{"formula": "BaSrAlNbO₆", "sg": "No. 216", "xc": "GGA-PBEsol", "bulk modulus [GPa]": 177}
{"formula": "MnCo₄Ga₃", "sg": "No. 166", "xc": "GGA-PBEsol", "bulk modulus [GPa]": 204}